Computed values

| crystal | system | functional | remark | result |
|---|---|---|---|---|
| amorphous SiO$_2$ with a surface OH density of 4.1 nm⁻² | Zr atom (in C11H24N3Zr; bonded to 3 N and 5 C, and to O of the surface) of reacted ZrCp(NMe2)3 (turned into C11H24N3Zr (with H from the slab, on O)), adsorbed at an areal density of 0.69/nm² | r²SCAN on r²SCAN+rVV10 geometries | one small patch, and a learned potential made the glass; the surface is metastable, as it has a lower form; other products may be lower | Q$_{Bader}$ of Zr (ground state) 2.35 e; final-state Bader charge of Zr, including the core-hole charge 2.25 e; adsorbate Bader electron gain in the core-hole state (overstates charge transfer) 0.12 |
| gas-phase dissociation MoO2Cl(OiPr) → MoOCl(OiPr) + O | - | PBE0-D3(BJ)//ωB97X-D3(BJ) | not checked against measurements | ΔE$_{diss}$(0 K) 6.14 eV |
| OH-covered Cu$_2$O(100) (5.6 bridging OH per nm²), a model for native Cu oxide | reaction C2H3O2* + H2 → AcOH + H* at a full inhibitor layer of acetic acid (bound by AcOH + OH* → C2H3O2* + H2O; 5.6 per nm²), 1.43 nm² supercell, gas pressure 10 Pa | transition-state theory on optB88-vdW//r²SCAN+rVV10 | r2SCAN+rVV10 missed its lab check on layers' densities and losses; a lower path may exist; the reference surface relaxed to a lower form | log10 of the net turnover frequency in s⁻¹ at 150 °C, neglecting competing reactions -8.4; log10 of the net turnover frequency in s⁻¹ at 250 °C, neglecting competing reactions -6.3; log10 of the net turnover frequency in s⁻¹ at 350 °C, neglecting competing reactions -4.9; log10 of the net turnover frequency in s⁻¹ at 450 °C, neglecting competing reactions -3.9 |
| BH$_2$Cl* dissociation to BHCl* + H* at the (110) surface of molybdenum | - | optB88-vdW//rev-vdW-DF2 | the same calculation in rev-vdW-DF2 missed its lab check | activation barrier relative to the adsorbed reactant 0.53 eV; apparent activation barrier, referenced to the gas-phase reactant -2.07 eV |